Computed values

Experiment gives SiO2 (amorphous, fused quartz fiber) a density of 2.2 g/cm³. When SiO2 [#4] is calculated with r2SCAN, the cell parameter a is 4.944 Å, the lattice parameter b is 8.212 Å, the unit-cell edge length c is 5.061 Å, the density ρ is 2.224 g cm⁻³, the avg. NN distance r_NN is 1.608 Å and the interaxial angle β in the conventional cell is 119.2 deg. When Li2CaAg2P2 [#166] (-1.6% (10-10) biaxial strain) is calculated with PBEsol, the V/N is 16 Å³/atom. When TaMnCoRh [I-4m2] is calculated with PBEsol, the density ρ is 12.67 g cm⁻³, the avg. NN distance r_NN is 2.634 Å, the cell parameter a is 3.755 Å, the unit-cell edge length c is 7.392 Å and the ⟨d⟩ from the Co site to its 12 NNs is 2.641 Å. When layered perovskite Sr2MoO4 [#139] (uniaxial strain ε = +2% along [001]) is calculated with rMGGAC, the N(E) within ~0.2 eV of E_F is 0.301 states/eV per atom. We ran B3PW91 on ordered Cs1.5Rb0.5Se [#115] (in the unit cell of Cs3RbS2) and found that its computed direct gap E_g,dir is 3.285 eV. We ran r2SCAN on Ti2Rh [I4/mmm] (at 7.5 GPa) and found that its volumetric change is -3.944 %. We ran N12 on BaMgAgGa [R3m] (+3.6% uniaxial strain along [0001], other dimensions held) and found that its N(E) within ~0.2 eV of E_F is 0.724 states/eV per atom, its Fermi velocity averaged over the Fermi surface is 3.628 10⁵ m/s and its uniaxial stress σ (positive in tension) is 1.615 GPa. When Na2SnI4 [#65] is calculated with PBEsol, the formation enthalpy is -1.1 eV atom⁻¹. When RhCu7 [P-6m2] is calculated with PET-OMat-S (machine-learned potential), the elastic stiffness coefficient c44 is 9.50 GPa, the polycrystalline Poisson's ratio ν (Hill average) is 0.406, the longitudinal acoustic velocity (polycrystalline average) is 4.407 km s⁻¹, the aggregate shear-wave velocity V_S is 1.754 km s⁻¹ and the Debye temperature Θ_D from the average sound velocity is 249.0 K. We ran PBEsol on Y2Ru2O7 [#227] (uniaxial strain ε = -1% along [001]) and found that its magnetic moment is 0.1 μ_B/atom. When Cd2Pb2Se3Te [#156] is calculated with PBE0, the computed direct gap E_g,dir is 1.955 eV and the median optical transition energy E_med is 5.304 eV. We ran PET-MAD-S 1.6 (machine-learned potential) on SrAg2GeS3Se [#3] and found that its Hill-averaged shear modulus G_H is 15.38 GPa, its polycrystalline Young's modulus (Hill) is 40.98 GPa, its max. Γ phonon freq. (computed cell) is 373.6 cm^-1, its energy per atom referenced to the P1 atomic arrangement is 1.603 meV/atom, its polycrystalline Poisson's ratio ν (Hill average) is 0.333 and its longitudinal acoustic velocity (polycrystalline average) is 3.542 km s⁻¹. We ran r2SCAN+D4 on oxammite (C2H10N2O5) (+1.6% (100) biaxial strain) and found that its computed direct gap E_g,dir is 3.810 eV. When NaCdAsO4 [I-4] is calculated with SevenNet-0 (machine-learned potential), the elastic stiffness coefficient c44 is 19.08 GPa, the polycrystalline Poisson's ratio ν (Hill average) is 0.317, the longitudinal acoustic velocity (polycrystalline average) is 3.752 km s⁻¹, the aggregate shear-wave velocity V_S is 1.941 km s⁻¹ and the Debye temperature Θ_D from the average sound velocity is 250.3 K. When GaAl2Bi3 [P3m1] (on the lattice of GaAl2Sb3) is calculated with rSCAN, the computed E_g is 0.0 eV. When NaAlSiS4 [#82] (in the unit cell of AgAlSiS4) is calculated with PBEsol, the computed E_g is 3.6 eV. When Nb5B6 [#65] is calculated with PBEsol, the N(E) within ~0.4 eV of E_F is 0.282 states/eV per atom. We ran PBEsol+DMFT on SrMnNiSi2 [C2] and found that its largest long-lived d-shell local moment in the paramagnetic state is 1.553 Bohr magnetons, its highest instantaneous on-site magnetic moment of the d electrons is 2.442 Bohr magnetons and its quasiparticle mass enhancement is 2.432. When Sb2Ga2SSe5 [#164] is calculated with PBEsol+D3, the N(E) within ~0.2 eV of E_F is 0.176 states/eV per atom. When Cs2KSnOF5 [#107] (under uniaxial strain of -2.4% in the [110] direction, other dimensions fixed) is calculated with CHGNet 0.3.0+D3(BJ) (machine-learned potential), the energy relative to the unstrained structure is 2.676 meV/atom and the uniaxial stress σ (positive in tension) is -1.864 GPa. We ran OFR2 on Pb3Ge3S2Se4 [#164] and found that its V/N is 24 Å³/atom. When Zn5CuSiO8 [#71] is calculated with HSE06, the computed E_g is 2.9 eV. When Hf3Zr3GaBi2 [#189] is calculated with r2SCAN, the N(E) within ~0.2 eV of E_F is 0.347 states/eV per atom. When Mg2ScWO6 [#12] is calculated with PBEsol, the formation enthalpy is -2.7 eV atom⁻¹.